DFT results

Formula & Symmetry & Functional & Result \\
\hline
Sr3(BO3)2 & R-3c & the RPA on formation and cohesion (on r²SCAN's orbitals) & formation energy from exact exchange plus RPA correlation (EXX+RPA) -3.14 eV atom⁻¹; E_coh (RPA) 5.91 eV atom⁻¹ \\
MgO & No. 205 & r2SCAN meta-GGA & net spin moment 0.00 Bohr magnetons per atom \\
Ga7C & No. 194 & r2SCAN meta-GGA & net spin moment 0.00 Bohr magnetons per atom \\
Ca2Si & No. 189 & r²SCAN+rVV10 & elastic shear modulus 29 GPa; Young's modulus 70 GPa \\
Cs3CoFe3O8 & No. 1 & HSE06 hybrid DFT & volume 19.6 Å³ per atom \\
V2P & No. 62 & r2SCAN meta-GGA & ΔEf -0.87 eV atom⁻¹ \\
Ti2VMoB8 & No. 160 & r2SCAN meta-GGA & net spin moment 0.00 Bohr magnetons per atom \\
Sb2Po2Te & No. 166 & r²SCAN+rVV10 & ΔEf -0.09 eV atom⁻¹ \\
Sc2CS & No. 166 & HSE06 hybrid DFT & calculated energy gap 0.18 eV \\
InC & No. 28 & r²SCAN+rVV10 & calculated density 6.03 g cm⁻³; E_compound − E_competing phases 15 meV/atom; cohesive energy 5.16 eV atom⁻¹; DOS at the Fermi level 0.22 per eV per atom \\
Fe3CuAl4 & I4/mmm & r2SCAN meta-GGA & E_compound − E_competing phases 14 meV/atom; DOS at the Fermi level 0.49 per eV per atom \\
MoMn7As6 & Cm & r²SCAN+rVV10 & largest atomic magnetic moment 3.87 Bohr magnetons; magnetisation μ0M 0.54 T; Fermi-level spin polarization magnitude 0.00 %; energy advantage of parallel spin alignment over the best alternative arrangement -59.5 meV per magnetic atom \\